Calculated properties

DFT-HSE06 predicts that monoclinic BO₁₉Ta₇ in Pm, #6 has a calculated least direct gap of 4.21 eV, a density of 7.20 g/cm³ and an energy above competing phases of 38 meV/atom.